Computed values

ZnAuMgSc (#216) by DFT-r2SCAN => optical absorption per unit volume of a small spherical particle in water between 400 and 700 nm 22 μm²/μm³, optical absorption per unit volume of a small spherical particle in water between 700 and 1350 nm 4.9 μm²/μm³
In4Mg2Ca3 (#12) by DFT-r2SCAN => optical absorption per unit volume of a small spherical particle in water between 400 and 700 nm 17 μm²/μm³, optical absorption per unit volume of a small spherical particle in water between 700 and 1350 nm 3.1 μm²/μm³